Zr4CoPd (P4/mcc), neutral antisite Co on the Pd sublattice, 24-atom simulation cell, with respect to the elemental phases by optPBE-vdW (remark: doubtful: it includes the strain energy of another functional's geometry) -> formation energy E_f 0.75 eV
Zr3Pd4Sb4 (I-42m) by SCAN (remark: doubtful: it includes the strain energy of another functional's geometry) -> ΔE_f -0.92 eV/atom
Ca5AuZn4 (P4/mmm), neutral Zn vacancy (site 1 of 2), 40-atom supercell by r2SCAN meta-GGA -> average outward relaxation of the first-neighbor shell around the defect 0.023 Å, largest displacement of a host atom 0.086 Å
SrAuP, (100) film, about 8 Å thick (on the ordered crystal's own axes), with Hg for the outermost Au by r2SCAN meta-GGA -> electron work function 3.30 eV
Pb2SnSTe2 (P3m1), (11-20) surface, 4.4 Å film by HSE06 hybrid DFT -> electron affinity 3.27 eV
MgZrAu6 (C2/m), neutral antisite Au on the Zr sublattice, 32-atom simulation cell, with respect to the elemental phases by PET-OMAD-S (machine-learned potential) -> formation energy E_f 2.17 eV
LaAuGa2Al4 (P4/mmm), Hg-for-Au substitution, Hg doping level: 12.5% by DFT (PBEsol) (remark: doubtful) -> density of states within about 0.4 eV of the Fermi energy 0.313 states/eV per atom
SrInP (Pnma) by DFT-LDA -> density of states within about 0.4 eV of the Fermi energy 0.220 states/eV per atom
Cd3HgS4 (P1), P substituting for S (site 8 of 8), 1 in 16 by r2SCAN meta-GGA -> calculated largest E_g near the Fermi energy 0.977 eV, calculated HOMO-LUMO gap 0.000 eV
Ca2Nb3O8 (C2/m) by PBEsol+DMFT -> largest paramagnetic-state d-shell local moment at long times 0.362 Bohr magnetons, largest equal-time local magnetic moment of any d shell 1.443 Bohr magnetons
Ir5Rh (110) surface (Amm2), d_slab = 4.6 Å by r2SCAN meta-GGA (remark: doubtful: it includes the strain energy of another functional's geometry) -> surface formation energy 2.73 J/m²
ZrCoCu2 (I4/mmm) by DFT (PBEsol) -> lowest optical phonon frequency at Γ (imaginary shown as negative) 144.4 1/cm
Mo4S2Se5Te (P3m1), neutral antisite Mo on the Se sublattice (site 3 of 5), 36-atom supercell by r2SCAN+rVV10 (remark: doubtful: the moment doesn't fit the electron count, so bands are partly filled on this k-mesh) -> total spin magnetic moment of the cell 1.512 Bohr magnetons, maximum site-projected spin moment 1.216 Bohr magnetons
Rb2Hg2SnI4 (101) surface (I4/mmm), d_slab = 12.5 Å by r2SCAN meta-GGA -> calculated direct band gap 1.075 eV
AgCuIn4 (Cccm), neutral In vacancy (site 2 of 2), 36-atom cell, from the pure elements by r2SCAN+SOC -> formation energy E_f 0.59 eV
Bi2Sb2S3Te3 (P2/m), freestanding sheet, 3-layer-thick film by r2SCAN+D3(BJ) -> VBM depth below vacuum 5.15 eV
MnV2S6 (C2/m), freestanding sheet, layer count 1 by PET-OMat-S (machine-learned potential) (remark: doubtful: it includes the strain energy of another functional's geometry) -> ΔE_f -0.75 eV/atom
CsScCdCl6 (11-20) surface (P312), d_slab = 10.0 Å by DFT (PBEsol) -> VBM depth below vacuum 7.34 eV
Ca2YAg (P4mm) by MACE-MPA-0 (machine-learned potential) -> lowest optical phonon frequency at Γ (imaginary shown as negative) 81.02 1/cm
La8Sb4AsS3 (C2/m) by r2SCAN meta-GGA -> transverse elastic wave velocity in the polycrystal 2.506 km/s, θ_D^el 263.8 K
BaRhPdSb2 (P4/nmm), (100) surface, 9.4 Å film by optB86b-vdW -> density of states within about 0.2 eV of the Fermi energy 0.711 states/eV per atom
hP12-WB2 (P6_3/mmc), Y-for-W substitution, Y doping level: 6.25% by HISS -> density of states within about 0.4 eV of the Fermi energy 0.204 states/eV per atom
W2Ir5Pt (Amm2), Ag substituting for Ir (site 2 of 3), 1 in 20 by r2SCAN meta-GGA -> substitution energy E_sub 1.98 eV
Fe9Ge (C2/m), (010) surface, 7.9 Å film by r2SCAN meta-GGA -> electron work function 4.73 eV
Zr3GeO8 (I-42m), Rh-for-Zr substitution (8-fold site), 1 in every 6 substituted by DFT (PBEsol) -> substitution energy E_sub 11.21 eV
RbCuTe3 (001) surface (C2/c), d_slab = 7.7 Å by r2SCAN meta-GGA -> electron affinity 4.46 eV
La3Pd6Zn2Al, (10-10) thin film, film thickness ~10 Å, plane indexed on the ordered lattice, Sc replacing the outermost La atoms by r2SCAN meta-GGA -> calculated band gap E_g 0.00 eV
PdSn5 (Fmmm), Au-for-Pd substitution, 1 in every 4 substituted by HSEsol -> density of states within about 0.4 eV of the Fermi energy 0.394 states/eV per atom
TiMo2 (10-11) surface (P-3m1), d_slab = 8.9 Å by HSE03 -> calculated band gap E_g 0.00 eV
CuWO3F2 (P2_1/m), Ni-for-Cu substitution, 1 in every 4 substituted by DFT (PBEsol) -> calculated HOMO-LUMO gap 0.000 eV
HfZr5N5 (C2/m) by DFT (PBEsol) -> θ_D^el 560.6 K
Hf3ZrN3 (11-20) surface (R3m), d_slab = 8.0 Å by HSE12s -> electron work function 3.44 eV